When the (001) surface of Sr3Cu2Ge3 (space group Cmcm) (7.9 Å film) is calculated with r2SCAN+rVV10, the work function is 3.68 eV.